DFT results

| Formula | Symmetry | System | measured | Functional | Remark | Static k value |
|---|---|---|---|---|---|---|
| Ga4 O8 Si1 | C2/m | - | - | DFT (r2SCAN) | - | 11 |
| sodium titanium tungsten nitride Na<sub>2</sub>TiWN<sub>4</sub> | I-4 | - | - | DFT (PBEsol) | - | 13 |
| Cu1 N2 P1 | I-42d | uniaxial [001] strain of -1.2% | - | DFT (PBEsol) | - | 11 |
| SnGe2SiO8 | Immm | - | - | DFT (PBEsol) | - | 35 |
| ilmenite-type ZnTiO3 | R-3 | - | static permittivity = 21 (ceramic, microwave frequency) | DFT (PBEsol) | - | 26 |
| cesium rubidium silver telluride CsRbAg<sub>2</sub>Te<sub>2</sub> | P-3m1 | cell parameters taken from CsKAg<sub>2</sub>Te<sub>2</sub> | - | DFT (PBEsol) | doubtful | 12 |
| LiTaF6 | C2/m | on the lattice of LiVF6 | - | DFT (PBEsol) | - | 6 |
| Fe2P-type BaI<sub>2</sub> | - | - | - | DFT (PBEsol) | - | 13 |
| K2TeO4 | I4/mmm | - | - | r2SCAN+D3(BJ) | - | 12 |
| Ga1 O1 P1 Se3 | P1 | - | - | DFT (r2SCAN) | - | 8 |
| Cs2KTlF4 | Cm | - | - | DFT (r2SCAN) | - | 9 |
| yttrium niobium oxide YNbO<sub>4</sub> | P2/c | under an applied pressure of 7.5 GPa | - | DFT (r2SCAN) | - | 16 |